DFT results

La2RhNiB2N2 in P-4m2
functional: PBEsol+DMFT
largest lasting moment of a d shell in the paramagnet: 0.035 μB
largest instantaneous moment of a d shell: 1.224 μB
mass enhancement of the quasiparticles: 1.066

Nb₄Cd₃ in I4/mmm, #139
functional: PBEsol+DMFT
largest lasting moment of a d shell in the paramagnet: 0.209 μB
largest instantaneous moment of a d shell: 1.788 μB
mass enhancement of the quasiparticles: 1.133

NiFe in P42/mmc, started as Pmmm
functional: PBEsol+DMFT
largest lasting moment of a d shell in the paramagnet: 2.204 μB
largest instantaneous moment of a d shell: 2.565 μB

W₂FeB₂ in P4/mbm, #127
functional: PBEsol+DMFT
largest lasting moment of a d shell in the paramagnet: 1.379 μB
largest instantaneous moment of a d shell: 2.068 μB

ZrCrSb in Pnma, #62
functional: PBEsol+DMFT
largest lasting moment of a d shell in the paramagnet: 3.578 μB
largest instantaneous moment of a d shell: 3.819 μB

Y2CoPdC in P4/mmm, -1% biaxial strain in the (001) plane
functional: PBEsol+DMFT
largest lasting moment of a d shell in the paramagnet: 0.210 μB
largest instantaneous moment of a d shell: 1.483 μB
mass enhancement of the quasiparticles: 1.220

NiPO₄ in I4₁md, #109
functional: PBEsol+DMFT
largest lasting moment of a d shell in the paramagnet: 0.888 μB
largest instantaneous moment of a d shell: 1.365 μB

TaCoGe₂ in P4/nmm, #129
functional: PBEsol+DMFT
largest lasting moment of a d shell in the paramagnet: 0.190 μB
largest instantaneous moment of a d shell: 1.403 μB
mass enhancement of the quasiparticles: 1.243